First-principles data

- NiAl [Pm-3m], adsorbed atomic F on the (110) surface, unreconstructed, with the step along [1-11], on the vicinal (5 4 -1) surface with terraces 10.5 Å wide, one F per 9.9 Å of step: r2SCAN+rVV10 on rescaled PBEsol geometries (remark: this method missed its lab check) binding energy to the step (from its best terrace site to its best step site, positive if it gathers at steps) 0.66 eV, change in the step energy per length (on moving the F from the terrace to the step) -67 meV/Å, log10 of the ratio of its best step site's occupancy to its best terrace site's (dilute Boltzmann estimate at 25 °C) 11.2, log10 of the ratio of its best step site's occupancy to its best terrace site's (dilute Boltzmann estimate at 200 °C) 7.1, log10 of the ratio of its best step site's occupancy to its best terrace site's (dilute Boltzmann estimate at 400 °C) 5.0
- TiN [#225], atomic C adsorbate on the (100)-oriented surface, unreconstructed vicinal (501) surface, steps along [010], terrace width 10.5 Å, one C atom per 8.4 Å of step length: DFT (PBEsol) (remark: the same calculation in r2SCAN+rVV10 missed its lab check; the surface rearranges with the guest at the step, so a lower structure may exist) binding energy to the step (from its best terrace site to its best step site, positive if it gathers at steps) 1.23 eV, change in the step energy per length (on moving the C from the terrace to the step) -146 meV/Å, log10 of the ratio of its best step site's occupancy to its best terrace site's (dilute Boltzmann estimate at 25 °C) 20.7, log10 of the ratio of its best step site's occupancy to its best terrace site's (dilute Boltzmann estimate at 200 °C) 13.1, log10 of the ratio of its best step site's occupancy to its best terrace site's (dilute Boltzmann estimate at 400 °C) 9.2
- Co [#225], atomic H adsorbate on the (111)-oriented surface, unreconstructed vicinal (332) surface, close-packed B-type steps (triangular microfacet), terrace width 11.3 Å, one H atom per 7.3 Å of step length: r2SCAN+rVV10 on rescaled PBEsol geometries (remark: this method missed its lab check; the binding is too near zero to tell its sign) binding energy to the step (from its best terrace site to its best step site, positive if it gathers at steps) 0.02 eV, change in the step energy per length (on moving the H from the terrace to the step) -3 meV/Å, log10 of the ratio of its best step site's occupancy to its best terrace site's (dilute Boltzmann estimate at 25 °C) 0.3, log10 of the ratio of its best step site's occupancy to its best terrace site's (dilute Boltzmann estimate at 200 °C) 0.2, log10 of the ratio of its best step site's occupancy to its best terrace site's (dilute Boltzmann estimate at 400 °C) 0.1